Calculated properties

Calculations on La₆BO₆N₃ (Cmcm) with r2SCAN + spin-orbit coupling (remark: The undoped crystal's own electrons and holes change the coefficient by 10 μV/K or more up to 10¹⁸ per cm³ at 900 K, and the second set's often at heavier doping and lower temperature too. Those values hang on the gap, and on giving electrons and holes the same relaxation time. r2SCAN usually makes a gap too narrow. HSE06 gives these bands a gap of 2.02 eV) yield a S_undoped(900 K) with DOS scattering of -777 μV/K.

With r2SCAN + spin-orbit coupling, we obtain for Bi₂Ba₅OSe (P4/mmm) (remark: The undoped crystal's own electrons and holes change the coefficient by 10 μV/K or more up to 10¹⁸ per cm³ at 600 K and up to 10¹⁹ at 900 K, and the second set's often at heavier doping and lower temperature too. Those values hang on the gap, and on giving electrons and holes the same relaxation time. r2SCAN usually makes a gap too narrow. HSE06 gives these bands a gap of 0.44 eV) a S_undoped(300 K) with DOS scattering of 129 μV/K, a S_undoped(600 K) with DOS scattering of 99 μV/K and a S_undoped(900 K) with DOS scattering of 101 μV/K.

Calculations on MgCd3Te4 (Amm2) with HSE06 + spin-orbit coupling yield a S_undoped(900 K) with DOS scattering of -914 μV/K.

Calculations on Ca₄AsNSe (I4mm) with HSE06 + spin-orbit coupling yield a S_undoped(900 K) with DOS scattering of -660 μV/K.

With HSE06 + spin-orbit coupling, we obtain for Bi₂Ni₂HfMg (I4̄2d) a S_undoped(300 K) with DOS scattering of 436 μV/K, a S_undoped(600 K) with DOS scattering of 223 μV/K and a S_undoped(900 K) with DOS scattering of 152 μV/K.

With HSE06 + spin-orbit coupling, we obtain for GaSrSbO (P6₃mc) a S_undoped(900 K) with DOS scattering of 580 μV/K.

With r2SCAN + spin-orbit coupling, we obtain for cubic barium bismuth oxide (Fm3̄m) (remark: The undoped crystal's own electrons and holes change the coefficient by 10 μV/K or more up to 10²⁰ per cm³ at 300 K, up to 10²¹ at 600 K and up to 10²¹ at 900 K, and the second set's often at heavier doping and lower temperature too. Those values, of which some even have their sign reversed, hang on the overlap, and on giving electrons and holes the same relaxation time. r2SCAN can close a real gap. HSE06 gives these bands a gap of 0.26 eV) a S_undoped(300 K) with DOS scattering of -83 μV/K, a S_undoped(600 K) with DOS scattering of -71 μV/K and a S_undoped(900 K) with DOS scattering of -64 μV/K.

Calculations on Bi₂Te₂S (P2₁/m) with HSE06 + spin-orbit coupling yield a S_undoped(300 K) with DOS scattering of -301 μV/K, a S_undoped(600 K) with DOS scattering of -171 μV/K and a S_undoped(900 K) with DOS scattering of -142 μV/K.

Calculations on In₄CdP₄S (R3m) with HSE06 + spin-orbit coupling yield a S_undoped(900 K) with DOS scattering of -715 μV/K.

Calculations on silver(I) permanganate (P2₁/c) with r2SCAN + spin-orbit coupling (remark: The undoped crystal's own electrons and holes change the coefficient by 10 μV/K or more up to 10¹⁸ per cm³ at 600 K and up to 10²⁰ at 900 K, and the second set's often at heavier doping and lower temperature too. Those values hang on the gap, and on giving electrons and holes the same relaxation time. r2SCAN usually makes a gap too narrow. HSE06 gives these bands a gap of 1.41 eV) yield a S_undoped(600 K) with DOS scattering of 265 μV/K and a S_undoped(900 K) with DOS scattering of 200 μV/K.

With r2SCAN + spin-orbit coupling, we obtain for Mg3HfTi2N6 (C2/m) (remark: The undoped crystal's own electrons and holes change the coefficient by 10 μV/K or more up to 10¹⁹ per cm³ at 900 K, and the second set's often at heavier doping and lower temperature too. Those values hang on the gap, and on giving electrons and holes the same relaxation time. r2SCAN usually makes a gap too narrow. HSE06 gives these bands a gap of 1.49 eV) a S_undoped(600 K) with DOS scattering of -97 μV/K and a S_undoped(900 K) with DOS scattering of -140 μV/K.

With r2SCAN + spin-orbit coupling, we obtain for In₃AgSe₅ (P1) (remark: The undoped crystal's own electrons and holes change the coefficient by 10 μV/K or more up to 10¹⁸ per cm³ at 900 K, and the second set's often at heavier doping and lower temperature too. Those values hang on the gap, and on giving electrons and holes the same relaxation time. r2SCAN usually makes a gap too narrow. HSE06 gives these bands a gap of 1.28 eV) a S_undoped(600 K) with DOS scattering of -714 μV/K and a S_undoped(900 K) with DOS scattering of -464 μV/K.